DFT results

crystal & system & functional & remark & result \\
\hline
TiN(111), with a full layer of O in the places of the next N, and H on one O in three & reaction O-H* + HfCl4 → O-HfCl3* + HCl (first ligand exchange), 0.93 nm² cell & RPBE//r²SCAN+rVV10 & r2SCAN+rVV10 missed its lab check on barriers; a higher saddle may lie on the way & activation energy from the adsorbed state 0.89 eV; saddle-point energy relative to the separated reactants 1.09 eV; Ea,rev (from adsorbed products) 1.11 eV; overall activation energy, largest rise from any state to a later one, with desorption included 1.09 eV \\
α-cristobalite SiO2(101) with 4.9 single silanols per nm² & reaction O-H* + CoCp2 → O-Co(C5H5)* + CpH (first ligand exchange), 1.63 nm² cell & HSE06-D3(BJ)//r²SCAN+rVV10 with a ωB97M-V cluster correction & r2SCAN+rVV10 missed its lab check on barriers; a higher saddle may lie on the way; a spin crossing wasn't calculated & activation energy from the adsorbed state 1.28 eV; saddle-point energy relative to the separated reactants 0.52 eV; Ea,rev (from adsorbed products) 0.78 eV \\
otherwise clean InP(001)-2×4 with mixed dimers & reaction Cl* + H* → HCl(g) (recombinative desorption) at the two atoms of one dimer (In-Cl and P-H), 2.77 nm² cell & ωB97M-V//r²SCAN+rVV10 & r2SCAN+rVV10 missed its lab check on barriers; no saddle was found & activation energy 1.61 eV \\
clean Ru(0001) & reaction Ru(dmbd)(CO)3 → Ru(dmbd)(CO)2* + CO* (dissociative adsorption; dmbd = 2,3-dimethylbutadiene), 1.01 nm² cell & r²SCAN+rVV10 & this method missed its lab check on barriers; a lower path may exist & activation energy from the adsorbed state 0.11 eV; saddle-point energy relative to the separated reactants -3.91 eV; reverse barrier height Eb,rev 0.07 eV \\
clean Mo(110) & reaction Hhfac → hfac* + H* (by O-H scission; Hhfac = hexafluoroacetylacetone (enol)), 1.12 nm² cell & rev-vdW-DF2//r²SCAN+rVV10 & r2SCAN+rVV10 missed its lab check on barriers; a lower path may exist & activation barrier from the adsorbed state 0.87 eV; ETS − E(separated reactants) -2.27 eV \\
otherwise H-covered Si(001)-2×1, with one Ge atom just under the site & reaction Si2H6(g) → SiH3* + SiH3* (dissociative adsorption) at the two atoms of one dimer (bare Si and bare Si), 2.36 nm² cell & RPBE//r²SCAN+rVV10 & r2SCAN+rVV10 missed its lab check on barriers & activation energy from the adsorbed state 0.70 eV; saddle-point energy relative to the separated reactants 0.85 eV; reverse barrier height Eb,rev 2.73 eV; overall activation energy, largest rise from any state to a later one 0.85 eV \\
Si(100)-(2×1), with one H on each dimer atom & reaction GeCl4 → GeCl3* + Cl* (opening one of the surface's Si-Si bonds), 1.18 nm² cell & rev-vdW-DF2//r²SCAN+rVV10 & r2SCAN+rVV10 missed its lab check on barriers; from a constrained structure, not a true saddle & activation barrier from the adsorbed state 1.38 eV; ETS − E(separated reactants) 1.06 eV \\
(110) surface of niobium carrying 0.8 F per nm² on the terrace & etch step *NbO + *F → NbOF(g) (the Nb is an adatom, and takes F from the terrace), 1.23 nm² cell & rev-vdW-DF2//r²SCAN+rVV10 & not checked against measurements; its electronic state is in doubt & activation energy 0.74 eV; reverse activation barrier relative to the adsorbed products 0.59 eV \\